DFT results

Formula & Space group & Case & Theory & Average outward movement of the atoms coordinating the defect site [Å] & max. displacement of host atoms [Å] \\
\hline
Pd2Au5Zn & Pbam & neutral missing Pd atom (V_{Pd}), 32-atom cell & r2SCAN & -0.036 & 0.148 \\
PtAu4Ag & Cmmm & neutral missing Ag atom (V_{Ag}), 36-atom cell & r2SCAN & -0.061 & 0.126 \\
Pt9Pd2Sb & P4/mmm & neutral Pd-on-Pt antisite (Pd_{Pt}) (site 4 of 4), 24-atom cell & r2SCAN & 0.000 & 0.052 \\
Sc4ZnS2 & Cmcm & neutral missing Sc atom (V_{Sc}) (next to 2 S and 2 Zn), 28-atom cell & r2SCAN & -0.172 & 0.318 \\